Computed values

HfC (hafnium carbide) [P$\bar{6}$m2] by DFT (PBEsol) (remark: doubtful: it includes the strain energy of another functional's geometry) -> energy per atom referenced to the P63mc structure 157.9 meV atom⁻¹
21R-silicon carbide [R3m] by r2SCAN meta-GGA -> energy per atom referenced to the P63mc structure -0.72 meV atom⁻¹
wurtzite GeC [P63mc], started as wurtzite by GFN1-xTB (tight binding) -> energy per atom referenced to the P63mc structure 5.30 meV atom⁻¹
sphalerite (zinc sulphide) by DFT (PBE) -> energy per atom referenced to the P63mc structure -1.59 meV atom⁻¹
MoN [P63/mmc] by DFT (PBE) (remark: doubtful: it includes the strain energy of another functional's geometry) -> energy per atom referenced to the P63mc structure 12.09 meV atom⁻¹
CaGe$_2$ (calcium digermanide) [I4/mmm] by MACE-MPA-0 (machine-learned potential) -> energy per atom referenced to the P63mc structure 153.6 meV atom⁻¹
SnS$_2$ (tin disulfide) [I$\bar{4}$2d] by r2SCAN meta-GGA (remark: doubtful: it includes the strain energy of another functional's geometry) -> energy per atom referenced to the P63mc structure 78.60 meV atom⁻¹
rocksalt gallium nitride by PET-OMat-S (machine-learned potential) (remark: doubtful: it includes the strain energy of another functional's geometry) -> energy per atom referenced to the P63mc structure 196.1 meV atom⁻¹